crystal; symmetry; case; theory; remark; on-site spring constant k_min of scandium in the most compliant direction [eV/Å²]; Sc self-force constant in the principal direction of intermediate stiffness [eV/Å²]; Sc self-force constant along the stiffest principal axis [eV/Å²]
4H-SiC; P63mc; Sc on C's site, 4H polytype, hexagonal (h) C site, charge +1, Sc relaxed off the site, like an interstitial beside a vacancy; DFT-HSE06; from a small supercell, whose images affect the defect strongly; 21.8; 29.8; 33.6